Calculated properties

crystal, space group, method, remark, energy of mixing from Y2Sc3N5 and Ga2Sc3N5 in the C2/m structure [meV/atom]
monoclinic Sc3GaYN5, #8, TPSS, doubtful: it includes the strain energy of another functional's geometry, 32.00